DFT results

When the (001) face of PtCuSb (space group #64) (thickness t = 6.4 Å) is calculated with HISS, the density of states within about 0.2 eV of the Fermi level is 0.368 states/eV per atom.

We ran PBEsol on the (010) face of Pt2MgSi2 (space group #12) (thickness t = 13.7 Å) and found that its density of states within about 0.2 eV of the Fermi level is 0.320 states/eV per atom.

When the (10-10) face of PdSc6Si2 (space group #189) (thickness t = 12.6 Å) is calculated with PBEsol, the density of states within about 0.2 eV of the Fermi level is 1.449 states/eV per atom.

We ran PBEsol on a (010)-oriented film of SnAg5 (≈9-Å-thick layer, film plane {110} in the underlying cubic frame, outermost Ag exchanged for Au) and found that its density of states within about 0.2 eV of the Fermi level is 0.271 states/eV per atom.

When Mo4W4Ta (space group #139) is calculated with PBEsol, the density of states within about 0.2 eV of the Fermi level is 0.479 states/eV per atom, the shear modulus (Hill average) is 140.6 GPa, the Young's modulus (Hill average) is 363.7 GPa, the elastic constant C11 is 513.7 GPa, the elastic constant C12 is 184.2 GPa and the elastic constant C13 is 181.9 GPa.

We ran LDA on the (100) face of IrCs2Cl4Br2 (space group #139) (thickness t = 14.8 Å) and found that its density of states within about 0.2 eV of the Fermi level is 0.919 states/eV per atom, its spin polarisation near the Fermi level is -59.98 % and its largest spin moment on one atom is 0.593 μB.

We ran HSE06 on Al3Cr (space group #194) and found that its density of states within about 0.2 eV of the Fermi level is 0.222 states/eV per atom, its spin polarisation near the Fermi level is -24.85 % and its largest spin moment on one atom is 3.394 μB.

We ran r²SCAN on RuY2F2 (space group #139) and found that its density of states within about 0.2 eV of the Fermi level is 0.202 states/eV per atom.

When the (10-10) face of CuAu5 (space group #189) (thickness t = 4.2 Å) is calculated with r²SCAN, the density of states within about 0.2 eV of the Fermi level is 0.230 states/eV per atom.

We ran HSE06 on the (100) face of NiCrSrP2 (space group #119) (thickness t = 3.8 Å) and found that its density of states within about 0.2 eV of the Fermi level is 0.182 states/eV per atom, its spin polarisation near the Fermi level is 12.29 % and its largest spin moment on one atom is 3.122 μB.

We ran PBEsol on the (110) face of AlZnCuPd (space group #216) (thickness t = 4.2 Å) (remark: doubtful: the k-mesh, or the interpolation on it, may be too coarse) and found that its density of states within about 0.2 eV of the Fermi level is 0.558 states/eV per atom.

When a (001)-oriented film of SnZrMg (≈8-Å-thick layer with the outermost Sn substituted by Si, indices in the ordered crystal's lattice basis) is calculated with TM (remark: doubtful), the density of states within about 0.2 eV of the Fermi level is 1.125 states/eV per atom.

When the (100) face of ScSrP (space group #129) (thickness t = 10.4 Å) is calculated with PBEsol, the density of states within about 0.2 eV of the Fermi level is 0.849 states/eV per atom.

We ran HSE12s on VIr3 (space group Pm-3m) and found that its density of states within about 0.2 eV of the Fermi level is 0.323 states/eV per atom and its mean Fermi velocity is 7.083 10⁵ m/s.

We ran r²SCAN on the (311) face of L12 InPt3 (space group #221) (thickness t = 3.6 Å) and found that its density of states within about 0.2 eV of the Fermi level is 0.663 states/eV per atom.

We ran r²SCAN on the (001) face of GaPtBa (space group #198) (thickness t = 3.4 Å) (remark: doubtful) and found that its density of states within about 0.2 eV of the Fermi level is 0.647 states/eV per atom.

We ran r²SCAN on a (001)-oriented film of Zn3Cu2Au4 (≈12-Å-thick layer, indices in the ordered crystal's lattice basis) and found that its density of states within about 0.2 eV of the Fermi level is 0.251 states/eV per atom.

We ran HISS on the (001) face of MoUC2 (space group #62) (thickness t = 16.5 Å) and found that its density of states within about 0.2 eV of the Fermi level is 0.380 states/eV per atom.

We ran PBEsol on the (11-20) face of AlAgZr (space group #194) (thickness t = 9.1 Å) and found that its density of states within about 0.2 eV of the Fermi level is 0.954 states/eV per atom.

When InZnPd4Sc2 (space group #166) is calculated with r²SCAN+rVV10, the density of states within about 0.2 eV of the Fermi level is 0.506 states/eV per atom.

When the (010) face of Si3C2Ge (space group #8) (thickness t = 9.3 Å) is calculated with vdW-DF3-opt2, the density of states within about 0.2 eV of the Fermi level is 0.240 states/eV per atom.

When the (101) face of ZnHf4Mg (space group #123) (thickness t = 12.2 Å) is calculated with vdW-DF-cx, the density of states within about 0.2 eV of the Fermi level is 0.884 states/eV per atom.

When the (001) face of AuPd2Zr2 (space group #63) (thickness t = 7.3 Å) is calculated with PBEsol, the density of states within about 0.2 eV of the Fermi level is 0.793 states/eV per atom.

We ran r²SCAN on a (001)-oriented film of Rh2B (~8 Å thick) and found that its density of states within about 0.2 eV of the Fermi level is 0.897 states/eV per atom.